Calculated properties

crystal, symmetry, method, remark, formation energy [eV per atom], experiment
PbSi4C5, I-4m2, GGA-PBEsol, -, 0.2, -
HfGaAl, P4/nmm, r²SCAN-L, doubtful: it includes the strain energy of another functional's geometry, -0.4, -
Si5C4Ge, Cm, r2SCAN meta-GGA, -, 0.0, -
Al5N2AsSb2, R3m, HSE06 hybrid DFT, -, -0.3, -
Ba3SrGe2Te8, Pm, PET-OMat-S (machine-learned potential), -, -1.0, -
In4PAsSb2, Pmm2, DFT-LDA, doubtful: it includes the strain energy of another functional's geometry, -0.1, -
MgCuNi2C, P4/mmm, DFT-LDA, -, -0.1, -
CaNiRuGe2, I-4m2, HSE06 hybrid DFT, doubtful: it includes the strain energy of another functional's geometry, -0.6, -
NiMnCr4Se8, F-43m, r2SCAN meta-GGA, doubtful, -0.8, -
Ga3ScO6, R-3, WC, doubtful: it includes the strain energy of another functional's geometry, -2.2, -
Rb2ZnGeS4, I-42m, GGA-PBEsol, -, -0.9, -
CsRbH2Te2, Pm, GGA-PBEsol, -, -0.5, -
Ga3AlSb3N, Pmm2, BEEF-vdW, -, -0.1, -
Ti3W2Ru, P4/mmm, HSE06 hybrid DFT, -, -0.2, -
TaIrGe, P-62m, r2SCAN meta-GGA, -, -0.4, -
HfTa2N, P4/nmm, vdW-DF-cx, -, -1.0, -
SrSn2S3, P-3m1, TM, -, -1.0, -
Au2SnS2Se, Cmc21, WC, doubtful: it includes the strain energy of another functional's geometry, -0.1, -
LiBiH6, P312, r2SCAN meta-GGA, -, 0.5, -
KLiGeCl6, F-43m, HSE06 hybrid DFT, -, -1.3, -
Cs2CaMgF6, Fm-3m, GGA-PBEsol, -, -3.4, -
Nb2O2I3Br, P1, r²SCAN+D3(BJ)-ATM, -, -1.7, -
Ni2SiO4, Fd-3m, DFT-LDA, doubtful: it includes the strain energy of another functional's geometry, -1.7, "formation enthalpy = -328 kcal/mol (spinel, 298 K)"
Ti2Ag3, C2/m, GGA-PBEsol, -, 0.1, -
NbBTe, R-3m, r²SCAN+D3(BJ), -, -0.6, -
C15 SrPd2, -, DFT-LDA, -, -0.7, -
Cd4S2SeTe, P3m1, revTPSS, -, -0.5, -
copper(I) oxide (Cu2O), Fd-3m, HSE06 hybrid DFT, doubtful: it includes the strain energy of another functional's geometry, -0.4, "Cu2O (cubic, Pn-3m): formation enthalpy = -168.6 kJ/mol"
Cu2InGaSe4, I-4, DFT-LDA, -, -0.4, -
TaSn2, I4/mcm, HSE06 hybrid DFT, doubtful: it includes the strain energy of another functional's geometry, 0.0, -
RuPdNi2Si2, P4mm, rMS-RPBEl, -, -0.6, -
Sc6SbAs3Se2, C2, r2SCAN meta-GGA, -, -1.6, -